First-principles data

Pb2 Ru2 Sr1 (I4/mmm) was studied in PBEsol+SOC, where its density of states within about 0.2 eV of the Fermi level equals 0.614 states/eV per atom.
Bi1 Cs1 In1 K1 (R3m) was studied in PBEsol, where its volume equals 42.6 Å³/atom.
Within PBEsol, Cu5 Ge1 (R32) (remark: without LO-TO splitting) is found to have a highest zone-center phonon frequency of 249 cm-1.
MnFe (P6mm) was studied in PBEsol+DMFT, where its largest lasting moment of a d shell in the paramagnet equals 3.431 μB and its largest instantaneous moment of a d shell equals 3.623 μB.